First-principles data

Task: estimate the r²SCAN on HSE06 geometries result for a vacancy of O next to a vacancy of Si in alpha-quartz SiO2 (space group P3221) (charge -1, spin 1/2, about C1 symmetry, nucleus: O with 2 Si at 1.60 to 1.65 Å, 2.7 Å from the atom with the most spin) (remark: in a test radical the isotropic part was over 25% off the all-electron value).
Answer: ¹⁷O hyperfine coupling (Axx + Ayy + Azz)/3 -7.26 MHz and b(¹⁷O) in A∥ = a + 2b -2.04 MHz